Simulation summary

Formula; Case; Theory; Remark; ΔBE(Al 2p3/2) vs. the substrate peak [eV]
F/AlN(0001) at θ = 0.75 F per surface Al; "surface Al atom (bonded to 3 N and F; 1.8 Å below the adsorbate-free surface's top heavy atom) beside intact adsorbed ZrCl4, θ = 1.00 nm⁻²"; PBEsol ΔSCF on r²SCAN+rVV10 geometries; "its lab check passed, but had no case like this; the slab has an unscreened polarization field; the slab's own field lowers the top's lines by roughly 0.55 eV against the substrate's; a bond of the surface opens"; 0.78